Computed values

B3LYP-D4/C-PCM with no outer waters predicts that the aqueous [Ce(C₄H₂O₄)(H₂O)₈]⁺ ion (capped square antiprismatic, doublet, ligand bound by 1 carboxyl O; ligand, in any protonation state: maleate) has a r(Ce–O_carboxyl) of 2.446 Å, a shortest bond distance between cerium and an aqua ligand of 2.578 Å and a maximum Ce–O(water) bond length of 2.683 Å.